| formula | symmetry | system | theory | remark | result |
|---|---|---|---|---|---|
| LaYSbC2 | I4mm | - | DFT (r2SCAN) | - | mass density 5.769 g/cm3; avg. NN distance rNN 2.613 Å; cell length a 3.689 Å; c 15.81 Å; avg. NN distance at the C site (4 neighbors) 2.434 Å |
| BaLaH5 | C2/c | - | PET-MAD-S 1.6 (machine-learned potential) | without LO-TO splitting | top zone-centre optical mode 1254 1/cm |
| Au5Cu | P-62m | - | r²SCAN+SOC | - | E_f 0.00 eV/atom |
| Ba2ScAlO5 | Imma | - | DFT-LDA | doubtful: it includes the strain energy of another functional's geometry | E_f -3.49 eV/atom |
| NaZnSeH | R-3m | +1.5% biaxial strain in the (11-20) plane | PET-OMAD-S (machine-learned potential) | - | energy relative to the unstrained structure 1.552 meV/atom; direction-averaged in-plane stress σip (positive for tension) 0.905 GPa |
| Pb4SeTe3 | P4/mmm | - | hybrid DFT (HSE06) | - | theoretical energy gap 0.75 eV |
| ordered Hf0.5Zr0.25Ti0.25S2 | Pm | - | HSE06+D3 | - | highest Γ-point phonon frequency of the simulation cell 367.4 1/cm |
| ordered Zn0.5Cd0.5Se | P4/mmm | - | PET-OMat-S (machine-learned potential) | - | lowest optical phonon frequency at Γ (imaginary shown as negative) -78.96 1/cm |
| Cs2PbF6 | P-3m1 | - | PBE0 | without LO-TO splitting | top zone-centre optical mode 517 1/cm |
| Ba2CaPbTe4 | P2/m | - | hybrid DFT (HSE06) | doubtful: it includes the strain energy of another functional's geometry | E_f -1.57 eV/atom |
| ScAlO3 | Pmn21 | - | HSE06+BSE | - | binding energy of the first direct exciton 1.244 eV; E_opt (first bright exciton) 3.836 eV; refractive index at 589 nm including excitonic effects 1.702 |
| Cu7Al | Fm-3m | - | vdW-DF3-opt1 | - | cell volume per atom 11.7 Å³/atom |